Simulation summary

formula & space group & functional & Bader volume averaged over La sites [Å^3] & Bader volume averaged over Rh sites [Å^3] & Bader volume averaged over Ir sites [Å^3] & Bader volume averaged over Sn sites [Å^3] \\
\hline
La$_2$RhIr$_3$Sn$_4$ & P$\bar{4}$m2 & r2SCAN & 22.1 & 21.2 & 25.6 & 19.2 \\